Calculated properties

Formula  Case  Method  Remark  Thermochemical threshold energy at 0 K [eV]
the gas-phase dissociative ionization e⁻ + TaF5(NMe3) → TaF5⁺ + NMe3 + 2 e⁻  -  PBE0-D3(BJ)//ωB97X-D3(BJ)  not checked against measurements  14.59
gas-phase ion-pair formation e⁻ + BMeF2 → BMeF⁺ + F⁻ + e⁻  -  B2GP-PLYP-D3(BJ)//ωB97X-D3(BJ)  not checked against measurements  10.88
the gas-phase dissociative ionization e⁻ + CF3CH2 → CF3CH + H⁺ + 2 e⁻  parent molecule: 2,2,2-trifluoroethyl radical  PBE0-D3(BJ)//ωB97X-D3(BJ)  not checked against measurements  18.33
the gas-phase dissociative ionization e⁻ + Y(EtCp)2 → Y(EtCp) + EtCp⁺ + 2 e⁻  -  PBE0-D3(BJ)//ωB97X-D3(BJ)  not checked against measurements; a ground state's spin is unsure  12.03
gas-phase DI channel e⁻ + InCl3(CO) → 2e⁻ + InCl2(CO)⁺ + Cl  -  B2GP-PLYP-D3(BJ)//ωB97X-D3(BJ)  not checked against measurements  11.40
gas-phase dissociative ionization e⁻ + SiEt → Si + C2H5⁺ + 2 e⁻  -  CCSD(T)//ωB97X-D3(BJ)  not checked against measurements  10.86
gas-phase dissociative ionization e⁻ + GaMe(NHtBu) → GaMe + NHtBu⁺ (rearranged) + 2 e⁻  -  PBE0-D3(BJ)//ωB97X-D3(BJ)  not checked against measurements  6.81
the gas-phase ion-pair formation e⁻ + SnH(SiH3) → Sn(SiH3)⁺ + H⁻ + e⁻  -  PBE0-D3(BJ)//ωB97X-D3(BJ)  not checked against measurements  9.04
gas-phase dissociative ionization e⁻ + SiF3(OEt) → SiF3⁺ + OEt + 2 e⁻  -  CCSD(T)//ωB97X-D3(BJ)  not checked against measurements; a structure keeps a stray imaginary mode  14.57
ion-pair production in the gas phase (e + BF3(NH3) → BF2(NH3)⁺ + F⁻ + e)  -  B2GP-PLYP-D3(BJ)//ωB97X-D3(BJ)  not checked against measurements; a structure keeps a stray imaginary mode  9.29
loss of F⁻ from NbF2Cl3 on gas-phase electron attachment to leave neutral NbFCl3  -  ωB97M-V//ωB97X-D3(BJ)  not checked against measurements  1.31
dissociative electron attachment to gas-phase Si3H8 producing Si2H5⁻ and SiH3  -  PBE0-D3(BJ)//ωB97X-D3(BJ)  not checked against measurements  1.37
gas-phase ion-pair formation e⁻ + GaCpCl2 → GaCl2⁻ + Cp⁺ + e⁻  -  B2GP-PLYP-D3(BJ)//ωB97X-D3(BJ)  not checked against measurements  7.90
the gas-phase dissociative ionization e⁻ + SiH2ClI → SiH2I + Cl⁺ + 2 e⁻  -  B2GP-PLYP-D3(BJ)//ωB97X-D3(BJ)  not checked against measurements  17.40
gas-phase DI channel e⁻ + HfHF → 2e⁻ + HfF⁺ + H  -  B2GP-PLYP-D3(BJ)//ωB97X-D3(BJ)  not checked against measurements  9.69
the gas-phase dissociative ionization e⁻ + Ge(OMe)2 → Ge(OMe) + OCH3⁺ (rearranged) + 2 e⁻  -  B2GP-PLYP-D3(BJ)//ωB97X-D3(BJ)  not checked against measurements  11.18
the gas-phase ion-pair formation e⁻ + Ru(C2H4)(CO)2 → Ru(CO)2⁻ + C2H4⁺ + e⁻  -  PBE0-D3(BJ)//ωB97X-D3(BJ)  not checked against measurements  10.50
gas-phase DI channel e⁻ + WHCl5 → 2e⁻ + WCl5⁺ + H  -  PBE0-D3(BJ)//ωB97X-D3(BJ)  not checked against measurements  9.85
appearance of Br⁺ from gaseous TeBr3 under electron impact (co-products: TeBr2 + 2 e⁻)  -  ωB97M-V//ωB97X-D3(BJ)  not checked against measurements  12.66
gas-phase dissociative electron attachment e⁻ + Zr(iPr)(OMe)3 → Zr(OMe)3 + iPr⁻  -  PBE0-D3(BJ)//ωB97X-D3(BJ)  not checked against measurements  2.94
appearance of F⁺ from gaseous CF2Br2 under electron impact (co-products: CFBr2 + 2 e⁻)  -  PBE0-D3(BJ)//ωB97X-D3(BJ)  -  22.12
the gas-phase dissociative ionization e⁻ + Si(NMe2)2(OMe) → Si(NMe2)(OMe) + NMe2⁺ + 2 e⁻  -  PBE0-D3(BJ)//ωB97X-D3(BJ)  not checked against measurements; a ground state's spin is unsure; the ion is taken intact, though it has a lower isomer  10.59
the gas-phase ion-pair formation e⁻ + SnCl2(thf) → SnCl2⁻ + THF⁺ + e⁻  thf: tetrahydrofuran  ωB97M-V//ωB97X-D3(BJ)  not checked against measurements  8.52
gas-phase dissociative ionization e⁻ + GaMeF2 → GaMeF + F⁺ + 2 e⁻  -  CCSD(T)//ωB97X-D3(BJ)  not checked against measurements  22.91